DFT results

When a sheet of MgSnSi$_2$O$_6$ (2L, parallel, top-layer Sn over bottom-layer Mg) is calculated with DFT-LDA (remark: doubtful), the EA is 1.15 eV.
We ran DFT-LDA on a sheet of CaTlSCl (remark: doubtful) and found that its EA is 4.40 eV.
We ran DFT-LDA on a sheet of silicon(IV) sulfide (2L, θ = 180°, S aligned over a deeper S atom) and found that its EA is 5.31 eV.
When a sheet of GaAlSeS (parallel-stacked bilayer, Se on top of Se) is calculated with HSE06+D3 (remark: doubtful), the EA is 3.22 eV.
We ran r2SCAN+D4 on a sheet of lutetium oxide bromide (2L, parallel, top-layer Br over bottom-layer Lu) and found that its EA is 3.20 eV.
We ran PBEsol+D3(BJ) on a sheet of Ga$_2$TeSe (bilayer, parallel stacking, Se above a hollow site) (remark: doubtful) and found that its EA is 3.84 eV.
When a sheet of PbZnSeTe (two monolayers stacked with a 180° twist, selenium above tellurium) is calculated with rVV10 (remark: doubtful), the EA is 4.55 eV.
We ran r2SCAN+D3(BJ) on a sheet of Sb$_2$S$_2$Te (2L, parallel, top-layer S over bottom-layer Sb) and found that its EA is 4.84 eV.
When a sheet of Po$_2$Bi$_2$S is calculated with HSE12, the EA is 4.13 eV.
When a sheet of calcium indium sulfide Ca$_2$In$_2$S$_5$ is calculated with HSE12 (remark: doubtful: the run may have ended in a false, metastable or unconverged electronic or spin state), the EA is 4.20 eV.
We ran WC on a sheet of scandium sesquiselenide (2L, θ = 180°, Se aligned over a deeper Se atom) and found that its EA is 4.90 eV.
We ran r2SCAN+D3(BJ) on a sheet of tin mercury selenide SnHgSe$_2$ (remark: doubtful) and found that its EA is 4.32 eV.